Crystal & Space group & Case & Functional & Remark & Result \\
\hline
PdB & Cmcm, orthorhombic & cell parameters taken from NiB & PBEsol & - & density of states within about 0.2 eV of the Fermi energy 0.215 states/eV per atom; Fermi-surface average of v$_F$ 6.882 10⁵ m/s \\
Zr$_2$Ir & I4/mcm, tetragonal & - & PBEsol & - & density of states within about 0.2 eV of the Fermi energy 1.197 states/eV per atom \\
ZrPt$_2$Zn & P4/mmm, tetragonal & - & PBEsol & - & density of states within about 0.2 eV of the Fermi energy 0.680 states/eV per atom; Fermi-surface average of v$_F$ 3.948 10⁵ m/s; Hill-averaged shear modulus G$_H$ 54.04 GPa; Young's modulus (Voigt–Reuss–Hill average) 148.3 GPa; elastic modulus C$_{11}$ 241.8 GPa; elastic modulus C$_{12}$ 168.4 GPa \\
WNi$_2$Cu & P4/mmm, tetragonal & - & PBEsol & - & density of states within about 0.2 eV of the Fermi energy 0.574 states/eV per atom; Fermi-surface average of v$_F$ 4.111 10⁵ m/s; Hill-averaged shear modulus G$_H$ 95.71 GPa; Young's modulus (Voigt–Reuss–Hill average) 252.3 GPa; elastic modulus C$_{11}$ 385.8 GPa; elastic modulus C$_{12}$ 141.7 GPa \\
PtNiCuAl$_3$ & P3m1, trigonal & +2.4% axial strain along [1$\bar{1}$00] at fixed cross-section & HSE06 & - & density of states within about 0.2 eV of the Fermi energy 0.191 states/eV per atom; uniaxial tensile stress (negative in compression) 6.106 GPa \\
InGa$_4$AsBi$_4$ & R3m, rhombohedral & cell parameters taken from InGa$_4$AsSb$_4$ & HSE06 & - & density of states within about 0.2 eV of the Fermi energy 0.050 states/eV per atom \\
ordered PdIn$_{0.5}$Al$_{0.5}$ & P4/mmm, tetragonal & - & PBEsol & - & density of states within about 0.2 eV of the Fermi energy 0.335 states/eV per atom; Hill-averaged shear modulus G$_H$ 45.79 GPa; Young's modulus (Voigt–Reuss–Hill average) 124.5 GPa; elastic modulus C$_{11}$ 189.4 GPa; elastic modulus C$_{12}$ 132.6 GPa; elastic modulus C$_{13}$ 125.0 GPa \\
AuBPAs & Pmm2, orthorhombic & - & LDA & - & density of states within about 0.2 eV of the Fermi energy 0.199 states/eV per atom; Fermi-surface average of v$_F$ 7.299 10⁵ m/s \\
MgCdHgMnO4 & Cm & - & HSE06 & not the ground state & density of states within about 0.2 eV of the Fermi energy 0.067 states/eV per atom; DOS spin polarization near E$_F$ 77.55 %; max. atomic spin moment m$_s$ 4.142 μB \\
MnCo$_2$Sn$_3$ & Cmmm, orthorhombic & biaxial ε$_∥$ = -1%, (100) plane & LDA & - & density of states within about 0.2 eV of the Fermi energy 0.698 states/eV per atom; DOS spin polarization near E$_F$ -11.64 %; max. atomic spin moment m$_s$ 2.607 μB \\
Ge$_3$C & C2/m, monoclinic & - & LDA & - & density of states within about 0.2 eV of the Fermi energy 0.051 states/eV per atom; Hill-averaged shear modulus G$_H$ 82.57 GPa; Young's modulus (Voigt–Reuss–Hill average) 198.3 GPa; isotropic Poisson ratio (VRH) 0.201; H$_V$ (empirical estimate) 12.47 GPa; v$_L$ (polycrystal) 6.108 km s⁻¹ \\
Pt$_2$In$_2$B & Immm, orthorhombic & - & PBEsol & - & density of states within about 0.2 eV of the Fermi energy 0.334 states/eV per atom \\